| Compound | Space group | Theory | Result |
|---|---|---|---|
| Pb2LiBr6 | Pnnm, no. 58 | r2SCAN+rVV10 | states at the Fermi level per eV per atom of its element (Pb 6s) 0.63; states at the Fermi level per eV per atom of its element (Pb 6p) 0.033; states at the Fermi level per eV per atom of its element (Br 4p) 0.78 |
| Ga3In2As3S3 | Pmm2, no. 25 | r2SCAN+rVV10 | elastic constant (C44) 25.3 GPa; elastic constant (C55) 38.0 GPa; elastic constant (C66) 7.8 GPa |
| VNaCs2H6 | P-3m1, no. 164 | r²SCAN | mean Bader basin volume (Cs) 42.1 Å³; mean Bader basin volume (Na) 10.2 Å³; mean Bader basin volume (V) 11.2 Å³; mean Bader basin volume (H) 15.5 Å³ |
| Zn2VO7P | Cm, no. 8 | r2SCAN shifted to the HSE06 gap | refractive index at 589 nm (at 3° from a) 1.98; refractive index at 589 nm (along b) 2.05; refractive index at 589 nm (nearly perpendicular to the ab plane) 2.07 |
| InTl3Li2I6 | C2/m, no. 12 | r2SCAN+rVV10 | mean Bader basin volume (Li) 4.5 Å³; mean Bader basin volume (Tl) 33.5 Å³; mean Bader basin volume (In) 30.6 Å³; mean Bader basin volume (I) 49.4 Å³ |
| LaNiRuB2 | I-4m2 | r²SCAN | plasma frequency 3.68 eV; rms Fermi velocity 4.42 ×10⁵ m/s; resistivity times mean free path 16.6 ×10⁻¹⁶ Ω m²; lowest plasma frequency 3.33 eV; highest plasma frequency 4.29 eV; resistivity times mean free path along best axis 12.3 ×10⁻¹⁶ Ω m² |
| FeMoV2 | P4/mmm, no. 123 | r²SCAN | interband ε2 (0.5 eV) 52; interband ε2 (0.75 eV) 48; interband ε2 (1 eV) 43; interband ε2 (1.25 eV) 33; interband ε2 (1.5 eV) 29; interband ε2 (2 eV) 33 |
| Y5Se5S2 | C2/m, no. 12 | r2SCAN+rVV10 | elastic constant (C46) -3.1 GPa |